First-principles data

bare Ru(0001) surface relative to amorphous SiO2 with 4.1 OH nm⁻², initial uptake of tetrakis(dimethylamido)titanium after the inhibitor acetic acid (100 Pa; a layer with a one-molecule gap in each cell wherever it stays), p_precursor = 10 Pa by transition-state theory on r2SCAN+rVV10 (no better than guessing on published processes) (remark: this method missed its lab check on sticking probabilities; first steps on ideal surfaces, not a film's selectivity; one patch of a glass that a learned potential made; the slab has a lower form; this approach missed its lab check on selectivity; uptake on Ru(0001) is rough; uptake on SiO2 is rough) => log10 uptake rate on Ru(0001) minus log10 uptake rate on SiO2 at 150 °C -15.8, log10 uptake rate on Ru(0001) minus log10 uptake rate on SiO2 at 250 °C -13.2